[r2SCAN+rVV10] Y2C2S (C2/m): magnetization M = 0.00 μB/atom
[r2SCAN] BaSiN2 (Cccm): magnetization M = 0.00 μB/atom
[r2SCAN] CsAlH4 (I41/amd): magnetization M = 0.00 μB/atom
[r2SCAN+rVV10] Li2PtH6 (Fm-3m): magnetization M = 0.00 μB/atom